DFT results

r2SCAN+rVV10 with HSE06 band edges run on InP (110) (F4̄3m)/SrZrN₂ (101̄4) (R3̄m) heterojunction finished: ΔE_v (film relative to the substrate) = -0.351 eV, ΔE_c (film relative to the substrate) = -0.117 eV
r2SCAN+rVV10 with HSE06 band edges run on Pnma Sr3GeO(010) on I41/a CaWO4(001) finished: ΔE_v (film relative to the substrate) = 5.24 eV, ΔE_c (film relative to the substrate) = 0.312 eV
r2SCAN+rVV10 with HSE06 band edges run on ScNiBi (110) (F4̄3m)/HfPdSn (110) (F4̄3m) heterojunction finished: ΔE_v (film relative to the substrate) = 0.293 eV, ΔE_c (film relative to the substrate) = -0.0834 eV
r2SCAN+rVV10 with HSE06 band edges run on MgTe (112̄0) (P6₃mc)/Si₃Ge (110) (P4̄m2) [diamond structure (100)] heterojunction finished: ΔE_v (film relative to the substrate) = -0.791 eV, ΔE_c (film relative to the substrate) = 1.50 eV
r2SCAN+rVV10 with HSE06 band edges run on Pnnm RuAs2(010) on P-3m1 Mg3Nb6O11(0001) finished: ΔE_v (film relative to the substrate) = -0.439 eV, ΔE_c (film relative to the substrate) = -0.623 eV
r2SCAN+rVV10 with HSE06 band edges run on P63mc GaN(10-10) on P3221 SiO2(10-10) finished: ΔE_v (film relative to the substrate) = 1.84 eV, ΔE_c (film relative to the substrate) = -2.82 eV; vs lab value: the interface of GaN with SiO2: valence band offset = 3.2 eV (GaN's edge is the higher, PEALD SiO2, XPS), conduction band offset = 3.6 eV (SiO2's edge is the higher, MBE film, in situ XPS/UPS)
r2SCAN+rVV10 with HSE06 band edges run on In₂Ge₂O₇ (010) (C2/m)/MgPdF₆ (213̄2̄) (R3̄) heterojunction finished: ΔE_v (film relative to the substrate) = 2.38 eV, ΔE_c (film relative to the substrate) = 2.02 eV
r2SCAN+rVV10 with HSE06 band edges run on SiC₂N₄ (100) (Pn3̄m)/BaZrO₃ (100) (Pm3̄m) heterojunction finished: ΔE_v (film relative to the substrate) = 0.561 eV, ΔE_c (film relative to the substrate) = 1.44 eV
r2SCAN+rVV10 with HSE06 band edges run on Rb₃AuO (110) (Pm3̄m)/GaN (110) (F4̄3m) heterojunction finished: ΔE_v (film relative to the substrate) = 0.525 eV, ΔE_c (film relative to the substrate) = -1.51 eV
r2SCAN+rVV10 with HSE06 band edges run on GaS (0001) (P6₃/mmc)/SrZn₂P₂ (0001) (P3̄m1) heterojunction finished: ΔE_v (film relative to the substrate) = -1.45 eV, ΔE_c (film relative to the substrate) = -0.620 eV
r2SCAN+rVV10 with HSE06 band edges run on P42/m La2Pd2O5(111) on Pnma GeSe(100) finished: ΔE_v (film relative to the substrate) = -1.44 eV, ΔE_c (film relative to the substrate) = 0.0859 eV
r2SCAN+rVV10 with HSE06 band edges run on Fm-3m NdN(100) on P4/nmm WO3(001) (remark: 4f levels left out) finished: ΔE_v (film relative to the substrate) = 1.89 eV, ΔE_c (film relative to the substrate) = 0.723 eV
r2SCAN+rVV10 with HSE06 band edges run on PbTe (110) (Fm3̄m)/BeSiN₂ (010) (Pna2₁) heterojunction finished: ΔE_v (film relative to the substrate) = 2.05 eV, ΔE_c (film relative to the substrate) = -4.06 eV
r2SCAN+rVV10 with HSE06 band edges run on GaP (110) (F4̄3m)/ThO₂ (110) (Fm3̄m) heterojunction, lattice match 4 finished: ΔE_v (film relative to the substrate) = 2.06 eV, ΔE_c (film relative to the substrate) = -1.76 eV
r2SCAN+rVV10 with HSE06 band edges run on P42/nmc ZrO2(100) on R-3c LaAlO3(01-12) finished: ΔE_v (film relative to the substrate) = -1.01 eV, ΔE_c (film relative to the substrate) = -0.564 eV
r2SCAN+rVV10 with HSE06 band edges run on SrO (100) (Fm3̄m)/SiO₂ (100) (P4₁2₁2) heterojunction, lattice match 2 finished: ΔE_v (film relative to the substrate) = 2.00 eV, ΔE_c (film relative to the substrate) = -0.776 eV
r2SCAN+rVV10 with HSE06 band edges run on BaO (100) (Fm3̄m)/RbF (100) (Fm3̄m) heterojunction finished: ΔE_v (film relative to the substrate) = 3.85 eV, ΔE_c (film relative to the substrate) = -0.669 eV
r2SCAN+rVV10 with HSE06 band edges run on P-3m1 SnSe2(0001) on C2/c LaNbO4(110), fit 3 finished: ΔE_v (film relative to the substrate) = -0.0747 eV, ΔE_c (film relative to the substrate) = -4.07 eV
r2SCAN+rVV10 with HSE06 band edges run on P-3m1 Pr2O2S(0001) on Fm-3m CeO2(111) (remark: 4f levels left out) finished: ΔE_v (film relative to the substrate) = 0.762 eV, ΔE_c (film relative to the substrate) = 1.16 eV
r2SCAN+rVV10 with HSE06 band edges run on AgTaF₆ (001) (P4₂/mcm)/ZrO₂ (100) (Pca2₁) heterojunction finished: ΔE_v (film relative to the substrate) = 0.0259 eV, ΔE_c (film relative to the substrate) = -0.276 eV
r2SCAN+rVV10 with HSE06 band edges run on Fm-3m SrS(100) on Pn-3m Cu2O(111) finished: ΔE_v (film relative to the substrate) = -1.07 eV, ΔE_c (film relative to the substrate) = 0.398 eV
r2SCAN+rVV10 with HSE06 band edges run on BeS (110) (F4̄3m)/SiO₂ (101̄1) (P3₂21) heterojunction, lattice match 2 finished: ΔE_v (film relative to the substrate) = 1.45 eV, ΔE_c (film relative to the substrate) = -2.33 eV
r2SCAN+rVV10 with HSE06 band edges run on KDyS₂ (0001) (R3̄m)/Ta₃N₅ (001) (Cmcm) heterojunction (remark: 4f levels left out) finished: ΔE_v (film relative to the substrate) = 0.376 eV, ΔE_c (film relative to the substrate) = 1.30 eV
r2SCAN+rVV10 with HSE06 band edges run on KErTe₂ (101̄4) (R3̄m)/BN (0001) (P6₃/mmc) heterojunction (remark: 4f levels left out) finished: ΔE_v (film relative to the substrate) = 2.37 eV, ΔE_c (film relative to the substrate) = -1.50 eV